Computed values

Within RPBE + Boltzmann transport with electron-phonon scattering, RhTe (space group P63/mmc) (remark: the same calculation in r2SCAN missed its lab check on Hall coefficients for a constant mean free path) is found to have a low-field Hall coefficient R$_{0}$ for H ∥ a at T = 295 K of 0.403 ×10⁻¹⁰ m³/C, a weak-field ordinary Hall constant at 295 K for a c-axis field (positive if hole-like) of -0.953 ×10⁻¹⁰ m³/C and an ordinary Hall coefficient R$_{0}$ in the weak-field limit at 295 K, averaged over directions (negative for electron-like carriers) of -0.049 ×10⁻¹⁰ m³/C. Au$_{2}$HfAl (space group Fm$\bar{3}$m) (cell and coordinates from the r²SCAN meta-GGA) was studied in r2SCAN + Boltzmann transport with a constant relaxation time (remark: this method missed its lab check on Hall coefficients for a constant mean free path; the lattice has imaginary phonons at 295 K in one or more functionals), where its ordinary low-field Hall coefficient R$_{H}$ at 295 K (negative for electrons) equals -3.79 ×10⁻¹⁰ m³/C. Within LAK + Boltzmann transport with a constant relaxation time, TlCu$_{4}$S$_{3}$ (space group P4/mmm) (cell and coordinates from the r²SCAN meta-GGA) (remark: the same calculation in r2SCAN missed its lab check on Hall coefficients for a constant mean free path; so anisotropic that a polycrystal's value can lie far from the mean) is found to have a low-field Hall coefficient R$_{0}$ for H ∥ a at T = 295 K of 2.62 ×10⁻¹⁰ m³/C, a weak-field ordinary Hall constant at 295 K for a c-axis field (positive if hole-like) of 4.71 ×10⁻¹⁰ m³/C and an ordinary Hall coefficient R$_{0}$ in the weak-field limit at 295 K, averaged over directions (negative for electron-like carriers) of 3.32 ×10⁻¹⁰ m³/C. LuPt$_{2}$B (space group P6$_{2}$22) (cell and coordinates from the r²SCAN meta-GGA) was studied in HSE06 + Boltzmann transport with a constant relaxation time (remark: the same calculation in r2SCAN missed its lab check on Hall coefficients for a constant mean free path; the mean Hall coefficient's sign depends on the scattering that is assumed), where its low-field Hall coefficient R$_{0}$ for H ∥ a at T = 295 K equals -9.08 ×10⁻¹⁰ m³/C, its weak-field ordinary Hall constant at 295 K for a c-axis field (positive if hole-like) equals 10.9 ×10⁻¹⁰ m³/C and its ordinary Hall coefficient R$_{0}$ in the weak-field limit at 295 K, averaged over directions (negative for electron-like carriers) equals -2.41 ×10⁻¹⁰ m³/C. half-Heusler MgNiBi (space group F-43m) was studied in RPBE + Boltzmann transport with electron-phonon scattering (remark: the same calculation in r2SCAN missed its lab check on Hall coefficients for a constant mean free path), where its ordinary low-field Hall coefficient R$_{H}$ at 295 K (negative for electrons) equals 2.10 ×10⁻¹⁰ m³/C and its μ$_{Hall}$ (T = 295 K, e-ph scattering only) equals 18 cm2/V·s. Within LAK + Boltzmann transport with a constant relaxation time, CaAg$_{2}$Ge$_{2}$ (space group I4/mmm) (cell and coordinates from the r²SCAN meta-GGA) (remark: the same calculation in r2SCAN missed its lab check on Hall coefficients for a constant mean free path; the mean Hall coefficient's sign depends on the scattering that is assumed) is found to have a low-field Hall coefficient R$_{0}$ for H ∥ a at T = 295 K of -1.46 ×10⁻¹⁰ m³/C, a weak-field ordinary Hall constant at 295 K for a c-axis field (positive if hole-like) of -0.470 ×10⁻¹⁰ m³/C and an ordinary Hall coefficient R$_{0}$ in the weak-field limit at 295 K, averaged over directions (negative for electron-like carriers) of -1.13 ×10⁻¹⁰ m³/C. PtTe (space group R$\bar{3}$m) was studied in PBEsol + Boltzmann transport with electron-phonon scattering (remark: the same calculation in r2SCAN missed its lab check on Hall coefficients for a constant mean free path; without dispersion, so weakly bound layers or chains may lie too far apart), where its low-field Hall coefficient R$_{0}$ for H ∥ a at T = 295 K equals 1.67 ×10⁻¹⁰ m³/C, its weak-field ordinary Hall constant at 295 K for a c-axis field (positive if hole-like) equals 2.05 ×10⁻¹⁰ m³/C, its ordinary Hall coefficient R$_{0}$ in the weak-field limit at 295 K, averaged over directions (negative for electron-like carriers) equals 1.79 ×10⁻¹⁰ m³/C and its 295 K Hall mobility calculated from directional means (phonon scattering only) equals 15 cm2/V·s. ScPdGa (space group Pnma) (at the r2SCAN equilibrium geometry, lattice constants ordered b < a < c) was studied in PBEsol + Boltzmann transport with a constant relaxation time (remark: the same calculation in r2SCAN missed its lab check on Hall coefficients for a constant mean free path; a component's sign depends on the scattering that is assumed; so anisotropic that a polycrystal's value can lie far from the mean), where its low-field Hall coefficient R$_{0}$ for H ∥ a at T = 295 K equals 4.39 ×10⁻¹⁰ m³/C, its ordinary Hall coefficient R$_{0}$ at 295 K in a weak field parallel to b (negative for electron-like carriers) equals 1.16 ×10⁻¹⁰ m³/C, its weak-field ordinary Hall constant at 295 K for a c-axis field (positive if hole-like) equals 0.571 ×10⁻¹⁰ m³/C and its ordinary Hall coefficient R$_{0}$ in the weak-field limit at 295 K, averaged over directions (negative for electron-like carriers) equals 2.04 ×10⁻¹⁰ m³/C. SrMgPt (space group Pnma) (at the r2SCAN equilibrium geometry, lattice constants ordered b < a < c) was studied in r2SCAN + Boltzmann transport with a constant mean free path (remark: this method missed its lab check; the mean Hall coefficient's sign depends on the scattering that is assumed; the bands' parts of the mean Hall coefficient nearly cancel, so unequal scattering could change even its sign), where its low-field Hall coefficient R$_{0}$ for H ∥ a at T = 295 K equals -2.48 ×10⁻¹⁰ m³/C, its ordinary Hall coefficient R$_{0}$ at 295 K in a weak field parallel to b (negative for electron-like carriers) equals 0.899 ×10⁻¹⁰ m³/C, its weak-field ordinary Hall constant at 295 K for a c-axis field (positive if hole-like) equals -3.17 ×10⁻¹⁰ m³/C and its ordinary Hall coefficient R$_{0}$ in the weak-field limit at 295 K, averaged over directions (negative for electron-like carriers) equals -1.58 ×10⁻¹⁰ m³/C. Within LAK + Boltzmann transport with a constant relaxation time, LuRhGe (space group Pnma) (at the r2SCAN equilibrium geometry, lattice constants ordered b < a < c) (remark: the same calculation in r2SCAN missed its lab check on Hall coefficients for a constant mean free path) is found to have a low-field Hall coefficient R$_{0}$ for H ∥ a at T = 295 K of 3.65 ×10⁻¹⁰ m³/C, an ordinary Hall coefficient R$_{0}$ at 295 K in a weak field parallel to b (negative for electron-like carriers) of 2.42 ×10⁻¹⁰ m³/C, a weak-field ordinary Hall constant at 295 K for a c-axis field (positive if hole-like) of -2.98 ×10⁻¹⁰ m³/C and an ordinary Hall coefficient R$_{0}$ in the weak-field limit at 295 K, averaged over directions (negative for electron-like carriers) of 1.03 ×10⁻¹⁰ m³/C. TiNi$_{2}$Cu (space group Pmmn) (r2SCAN-relaxed structure, a < c < b) was studied in r2SCAN + Boltzmann transport with a constant mean free path (remark: this method missed its lab check; so anisotropic that a polycrystal's value can lie far from the mean), where its low-field Hall coefficient R$_{0}$ for H ∥ a at T = 295 K equals 2.03 ×10⁻¹⁰ m³/C, its ordinary Hall coefficient R$_{0}$ at 295 K in a weak field parallel to b (negative for electron-like carriers) equals -0.351 ×10⁻¹⁰ m³/C, its weak-field ordinary Hall constant at 295 K for a c-axis field (positive if hole-like) equals 0.831 ×10⁻¹⁰ m³/C and its ordinary Hall coefficient R$_{0}$ in the weak-field limit at 295 K, averaged over directions (negative for electron-like carriers) equals 0.838 ×10⁻¹⁰ m³/C. SrMg (space group Pm$\bar{3}$m) (cell and coordinates from the r²SCAN meta-GGA) was studied in HSE06 + Boltzmann transport with a constant relaxation time (remark: the same calculation in r2SCAN missed its lab check on Hall coefficients for a constant mean free path), where its ordinary low-field Hall coefficient R$_{H}$ at 295 K (negative for electrons) equals 1.21 ×10⁻¹⁰ m³/C.